DFT results

r²SCAN+SOC run on tetragonal PbFI (space group P4/nmm) finished: ΔH_f = -1.64 eV/atom
PBEsol run on tetragonal Ni3Ga2Al (space group P4/mmm) finished: ΔH_f = -0.50 eV/atom
MS0 run on orthorhombic Ga5N3O3 (space group Pmm2) finished: ΔH_f = -1.13 eV/atom
r2SCAN run on monoclinic AlGaB2Sb3As (space group Pm) finished: ΔH_f = 0.12 eV/atom
r2SCAN run on tetragonal Cd4AsPAt2 (space group I-4) finished: ΔH_f = -0.44 eV/atom
PBEsol run on tetragonal TaAg2In (space group P4mm) finished: ΔH_f = 0.11 eV/atom
SCAN+rVV10 run on tetragonal AgH4WNS4 (space group I-4) finished: ΔH_f = -0.46 eV/atom
PBEsol run on hexagonal RbVBr3 (space group P63/mmc) (remark: not the ground state) finished: ΔH_f = -1.32 eV/atom
SevenNet-0 (machine-learned potential) run on rhombohedral BaRuAs2 (space group R-3m) (remark: doubtful: it relaxed to a cell whose proportions differ from the given one's by over 8%) finished: ΔH_f = -0.64 eV/atom
HSE06 run on triclinic Ru3As10P2 (space group P-1) finished: ΔH_f = -0.37 eV/atom
vdW-DF2 run on Hf2ZrSeS5 (space group Cm) (remark: doubtful: it includes the strain energy of another functional's geometry) finished: ΔH_f = -1.72 eV/atom
r2SCAN run on rhombohedral CsInI2 (space group R-3m) finished: ΔH_f = -1.24 eV/atom
RPA@r²SCAN run on 2H-GaP finished: ΔH_f = -0.52 eV/atom [experiment: GaP (F-43m): formation enthalpy = -24 kcal/mol, or -0.52 eV/atom (298 K)]
PBEsol run on MoIr4Al5 (space group P4/mmm) finished: ΔH_f = -0.74 eV/atom
HSE06 run on cubic ScZrRuRh (space group F-43m) (remark: doubtful: it includes the strain energy of another functional's geometry) finished: ΔH_f = -1.03 eV/atom
PET-OMAD-S (machine-learned potential) run on monoclinic Sn3Ge3SiC (space group Pm) finished: ΔH_f = 0.39 eV/atom
PET-MAD-S 1.6 (machine-learned potential) run on tetragonal ZrSi3C4 (space group P-4m2) finished: ΔH_f = -0.16 eV/atom
BLYP run on tetragonal SrMg6InGa (space group P4mm) finished: ΔH_f = -0.21 eV/atom
HSE06 run on tetragonal LaLuCu2O2Te2 (space group P4mm) finished: ΔH_f = -1.99 eV/atom
MS-B86bl run on trigonal RbGeSbBr6 (space group P312) finished: ΔH_f = -0.85 eV/atom
vdW-DF3-opt1 run on trigonal Ta2TiSiC4 (space group P3m1) finished: ΔH_f = -0.07 eV/atom
MS1 run on rhombohedral TaV2MoO6 (space group R3) (remark: doubtful) finished: ΔH_f = -2.33 eV/atom
r²SCAN+D3(BJ) run on tetragonal AuBiOSe (space group P4/nmm) finished: ΔH_f = -0.60 eV/atom
PBEsol run on orthorhombic Pb3HgSn2Te6 (space group Amm2) finished: ΔH_f = -0.27 eV/atom